ErAu–β-Ga2O3(010) interface
functional: r2SCAN with HSE06 band edges
remark: this method failed its lab check; 4f levels left out
Schottky barrier height for electrons: 0.00 eV
Schottky barrier height for holes: 4.18 eV

BeTe(110) (F-43m) grown on La2Hf2O7(110) (Fd-3m)
functional: r2SCAN+rVV10 with HSE06 band edges
VBO (BeTe − La2Hf2O7): 3.19 eV
CBO (BeTe − La2Hf2O7): -0.33 eV

film of CuMnAs(100) (P4/nmm) on Ge2Sb2Te5(0001) (P-3m1)
functional: r2SCAN+rVV10
d_min (film–substrate): 2.54 Å
interface dipole: -0.51 eV

amorphous Ga0.9Zn0.1O1.45/InGaAs2
functional: dielectric-dependent PBE0
remark: a learned potential made the glass; this method failed its lab check
theoretical insulator band gap: 4.538 eV

ZnS(100) (F-43m) grown on BeO(10-10) (P63mc)
functional: r2SCAN+rVV10 with HSE06 band edges
VBO (ZnS − BeO): 3.27 eV
CBO (ZnS − BeO): -2.92 eV

film of Au(111) (Fm-3m) on K3Bi(0001) (P63/mmc)
functional: r2SCAN+rVV10
remark: this method failed a lab check: work of separation
interfacial work of separation: 0.95 J/m2

Pt7Cu–β-Ga2O3(100) interface
functional: r2SCAN with HSE06 band edges
remark: this method failed its lab check
Schottky barrier height for electrons: 1.25 eV
Schottky barrier height for holes: 2.93 eV

amorphous ZrO2 with an Ir3Ni overlayer
functional: r2SCAN with HSE06 band edges
remark: a learned potential made the glass; doubtful
Schottky barrier height for holes: 3.143 eV

P63/mmc Cd(0001) on Immm Sr2PdO3(001)
functional: r2SCAN+rVV10 with HSE06 band edges
remark: this method failed a lab check: a barrier's change between two metals on one substrate
Schottky barrier height for electrons: 0.49 eV
Schottky barrier height for holes: 1.54 eV

β-Al0.5Ga1.5O3/β-Al1.25In0.25Ga0.5O3 on β-Al0.5Ga1.5O3(001)
functional: a dielectric-dependent hybrid + spin-orbit coupling
remark: this method failed a lab check: barrier for holes
VBO (β-Al0.5Ga1.5O3 − β-Al1.25In0.25Ga0.5O3): 0.177 eV

CoSi2–Si(111) interface, with W segregated at the interface
functional: DFT (r2SCAN)
interfacial energy: 0.88 J/m2

Pd(001) on MgO(110) (rock salt structure)
functional: r2SCAN+rVV10
interfacial separation: 2.15 Å